ScV₂O₆ [No. 8]
functional: r2SCAN+U
B0: 47 GPa

Sc2Zn16Al [R3m]
functional: DFT-r2SCAN
remark: metallic, and in good metals electrons carry most of the heat
Pugh's ductility index (B/G): 1.57
longitudinal sound velocity: 5.18 km/s
shear-wave speed cs: 3.04 km/s
average elastic wave velocity vm: 3.37 km/s
θD: 407 K
theoretical minimum κL: 1.0 W m-1 K-1

Rb3La2YSe6 [C2/m]
functional: r2SCAN + SOC
spin splitting of the valence band: 0.00 meV
α (VB spin splitting): 0.00 eV Å
conduction-band spin splitting: 0.00 meV
spin-splitting coefficient α for conduction electrons: 0.00 eV Å

La₂Pd₃AgSb₄ [No. 115]
functional: DFT-r2SCAN
unscreened free-carrier plasma energy ħω_p: 3.34 eV
smallest principal Drude plasma energy ħω_p: 2.97 eV
lowest plasmon energy: 13.77 eV
solar absorptance of an opaque sample: 47 %
T_lum (film thickness 10 nm): 25 %
width of the photon-energy range with hyperbolic dispersion: 0.00 eV

NaCrP₂S₇ [No. 5]
functional: DFT-HSE06
calculated minimum vertical gap between the valence and conduction bands: 3.05 eV

C₆H₇ClN₂O₂ [No. 2]
functional: r2SCAN+rVV10
stiffness matrix element C11: 27.9 GPa
stiffness matrix element C12: 6.0 GPa
stiffness matrix element C13: 35.2 GPa
stiffness matrix element C22: 19.2 GPa
stiffness matrix element C23: 9.7 GPa
stiffness matrix element C33: 83.5 GPa

AcAg₂BS₄ [No. 23]
functional: r2SCAN + SOC
spin splitting of the valence band: 0.00 meV
α (VB spin splitting): 0.06 eV Å
conduction-band spin splitting: 2 meV
spin-splitting coefficient α for conduction electrons: 0.09 eV Å

NaHCl₂ [No. 166]
functional: DFT-r2SCAN
calculated minimum vertical gap between the valence and conduction bands: 6.27 eV